Simulation summary

formula; space group; system; method; near-Fermi-level density of states (DOS, window half-width ≈ 0.4 eV) [states/eV per atom]
Ir₄Ru₅; No. 139; -; DFT-PBEsol; 0.912
Ta3Pd7Au2; I4/mmm; neutral Au-on-Pd antisite (next to 2 Au, 6 Pd and 4 Ta), 24-atom cell; r2SCAN+rVV10+SOC; 0.497